## bare W(110), MoCl5 adsorbed on a full inhibitor layer of trichloro(propyl)silane (bound by Si(nPr)Cl3 → SiC3H7* + 3 Cl*; 1.3 per nm²), less one molecule per cell,, 1.48 nm² cell, gas at 10 Pa
transition-state theory on optB88-vdW//r²SCAN+rVV10 results
remark: not checked against measurements; the inhibitors move aside, over an unknown barrier; with estimated vibrations
log₁₀ of the equilibrium fractional surface coverage of the undissociated molecule at 400 °C, reactions excluded: 0.0